Within optB88-vdW on rev-vdW-DF2 geometries, an ordered monolayer of the thiol C2H6S (R-SH → RS* + ½ H2, R = ethyl) on clean Mo(110) (areal density 4.09 nm⁻², 2-molecule supercell) (remark: this kind of calculation missed its lab check; such changes were mostly too negative; noisy by about 0.05 eV) is found to have a change in work function on coating of -1.86 eV.
An ordered monolayer of the silanetriol C18H40O3Si (O-H* + R-Si(OH)3 → O-Si(OH)2R* + H2O, R = octadecyl) on 4H-SiC(0001), with one OH on each top Si atom (areal density 4.07 nm⁻², 1-molecule supercell) was studied in BEEF-vdW on rev-vdW-DF2 geometries (remark: this kind of calculation missed its lab check; on the hexagonally stacked one of this polytype's two terraces; such changes were mostly too negative; the silanes aren't cross-linked), where its change in work function on coating (the step in the vacuum level, with no band bending) equals 0.78 eV.
Within r2SCAN+rVV10 on rev-vdW-DF2 geometries, an ordered monolayer of the phosphonic acid C6H7O3P (R-PO(OH)2 → RPO3* + H2, R = phenyl) on clean Ru(0001) (areal density 3.97 nm⁻², 2-molecule supercell) (remark: this kind of calculation missed its lab check; such changes were mostly too negative) is found to have a change in work function on coating of -1.22 eV.
An ordered monolayer of the carboxylic acid C3H6O2 (R-COOH → RCOO* + H*, R = ethyl, H* on a surface anion) on pristine anatase TiO2(101) (areal density 5.17 nm⁻², 2-molecule supercell) was studied in r2SCAN+rVV10 on rev-vdW-DF2 geometries (remark: this kind of calculation missed its lab check; such changes were mostly too negative; protons moved, so the layer isn't quite the equation's product), where its change in work function on coating (the step in the vacuum level, with no band bending) equals -1.75 eV.
An ordered monolayer of the silanetriol C11H27NO3Si (O-H* + R-Si(OH)3 → O-Si(OH)2R* + H2O, R = 11-aminoundecyl) on OH-terminated α-cristobalite SiO2(101) (single silanols, 4.9 nm⁻²) (areal density 2.45 nm⁻², 1-molecule supercell) was studied in optB88-vdW on rev-vdW-DF2 geometries (remark: this kind of calculation missed its lab check; such changes were mostly too negative; the silanes aren't cross-linked), where its change in work function on coating (the step in the vacuum level, with no band bending) equals 0.61 eV.
Within r2SCAN+rVV10 on rev-vdW-DF2 geometries, an ordered monolayer of the carboxylic acid C19H38O2 (R-COOH → RCOO* + ½ H2, R = octadecyl) on bare W(110) (3.54 molecules per nm², 1 per cell) (remark: this kind of calculation missed its lab check; such changes were mostly too negative; a carboxylate has bent over, and binds through its carbon too) is found to have a change in work function on coating of -1.23 eV.
An ordered monolayer of the carboxylic acid C12H24O3 (R-COOH → RCOO* + H*, R = 11-hydroxyundecyl, H* on a surface anion) on bare (-111) surface of the monoclinic polymorph of HfO2 (areal density 4.58 nm⁻², 2-molecule supercell) was studied in BEEF-vdW on rev-vdW-DF2 geometries (remark: this kind of calculation missed its lab check; such changes were mostly too negative), where its change in work function on coating (the step in the vacuum level, with no band bending) equals -0.40 eV.
An ordered monolayer of the phosphonic acid C6H7O3P (R-PO(OH)2 → RPO3H* + H*, R = phenyl, H* on a surface anion) on bare (111)-oriented Cu2O surface (areal density 3.23 nm⁻², 1-molecule supercell) was studied in rev-vdW-DF2 (remark: this kind of calculation missed its lab check; such changes were mostly too negative; a non-stoichiometric surface may be more stable; includes a rearrangement of the surface), where its change in work function on coating (the step in the vacuum level, with no band bending) equals -1.02 eV.
Within r2SCAN+rVV10 on rev-vdW-DF2 geometries, an ordered monolayer of the thiol C12H10S (R-SH → RS* + ½ H2, R = biphenyl-4-yl) on bare Ag(111) (4.63 molecules per nm², 2 per cell) (remark: this kind of calculation missed its lab check; without the metal adatoms that real thiolates bind; such changes were mostly too negative) is found to have a change in work function on coating of -0.61 eV.
Within rev-vdW-DF2, an ordered monolayer of the silanetriol C10H7F17O3Si (O-H* + R-Si(OH)3 → O-Si(OH)2R* + H2O, R = 1H,1H,2H,2H-perfluorodecyl) on hydroxyl-covered (0001) plane of α-phase Al2O3 with 15.3 × 10¹⁴ bridging OH groups per cm² (areal density 3.41 nm⁻², 2-molecule supercell) (remark: this kind of calculation missed its lab check; such changes were mostly too negative; the silanes aren't cross-linked) is found to have a change in work function on coating (the step in the vacuum level, with no band bending) of 1.70 eV.
An ordered monolayer of the phosphonic acid C12H27O3P (R-PO(OH)2 → RPO3H* + ½ H2, R = dodecyl) on clean Ta(110) (areal density 4.35 nm⁻², 1-molecule supercell) was studied in optB88-vdW on rev-vdW-DF2 geometries (remark: this kind of calculation missed its lab check; such changes were mostly too negative; noisy by about 0.05 eV), where its change in work function on coating equals -2.43 eV.
Within optB88-vdW on rev-vdW-DF2 geometries, an ordered monolayer of the thiol C12H23F3S (R-SH → RS* + ½ H2, R = 12,12,12-trifluorododecyl) on clean Cu(100) (areal density 3.16 nm⁻², 1-molecule supercell) (remark: this kind of calculation missed its lab check; without the metal adatoms that real thiolates bind; such changes were mostly too negative; noisy by about 0.05 eV) is found to have a change in work function on coating of -0.71 eV.
An ordered monolayer of the alkyne C10H18 (R-C≡CH → RCC* + ½ H2, R = octyl) on bare (100)-oriented TiN surface (areal density 4.48 nm⁻², 2-molecule supercell) was studied in BEEF-vdW on rev-vdW-DF2 geometries (remark: this kind of calculation missed its lab check; such changes were mostly too negative), where its change in work function on coating equals 0.83 eV.
An ordered monolayer of the alcohol C4H10O (R-OH → RO* + ½ H2, R = butyl) on clean Co(0001) (areal density 4.76 nm⁻², 1-molecule supercell) was studied in optB88-vdW on rev-vdW-DF2 geometries (remark: this kind of calculation missed its lab check; such changes were mostly too negative; noisy by about 0.05 eV), where its change in work function on coating equals -2.06 eV.
Within BEEF-vdW on rev-vdW-DF2 geometries, an ordered monolayer of the sulfonic acid C4H10O3S (R-SO3H → RSO3* + H*, R = butyl, H* on a surface anion) on bare (001) surface of the monoclinic polymorph of WO3 (areal density 1.84 nm⁻², 1-molecule supercell) (remark: this kind of calculation missed its lab check; such changes were mostly too negative; protons moved, so the layer isn't quite the equation's product) is found to have a change in work function on coating (the step in the vacuum level, with no band bending) of -0.86 eV.
Within optB88-vdW on rev-vdW-DF2 geometries, an ordered monolayer of the thiol C4H10S (R-SH → RS* + ½ H2, R = butyl) on clean Au(111) (areal density 5.49 nm⁻², 2-molecule supercell) (remark: this kind of calculation missed its lab check; without the metal adatoms that real thiolates bind; such changes were mostly too negative; noisy by about 0.05 eV; without the herringbone reconstruction) is found to have a change in work function on coating of -1.06 eV.